Compound  Case  Theory  Remark  Result
dissociation of adsorbed cyclo[C(CH₂CH₃)CH₂CH₂CHCHCH] into cyclo[C(CH₂CH₃)CH₂CHCHCHCH]* and H* on Ru(101̄1)  -  RPBE//rev-vdW-DF2  -  forward barrier Ea,fwd, referenced to the adsorbed reactant 0.12 eV; TS energy vs. gas-phase reactant -0.69 eV
reaction Mo((CH3)3CN)2(N(CH3)2)2* → Mo(CH3C(CH2)(CH3)N)((CH3)3CN)(N(CH3)2)2* + H* on Mo(110) precovered with 3.4 C2H5 per nm²  A = 1.75 nm²  RPBE//rev-vdW-DF2  the layer rearranges into a higher form than its reference, and a lower one may exist; the reactant is unbound in this method, so this means little  forward barrier Ea,fwd, referenced to the adsorbed reactant 0.98 eV
the reaction Rh(acac)(CO)2* → Rh(CH3C(O)CHC(CH2)O)(CO)2* + H* on Rh(111) precovered with 23.5 B per nm²  1.57 nm² cell, acac: acetylacetonate  rev-vdW-DF2  this method missed its lab check on clean surfaces' barriers; the surface itself rearranges; the layer has a lower arrangement that the search missed; the barrier may be too high, as the path starts above the reactants' lowest state; the search may have missed a lower arrangement of the layer  forward barrier Ea,fwd, referenced to the adsorbed reactant 2.23 eV